Simulation summary

According to HSE06, dolomite CaMgC2O6 in R-3 (remark: doubtful) has a hole mass (harmonic mean over directions) of 3.920 m_e.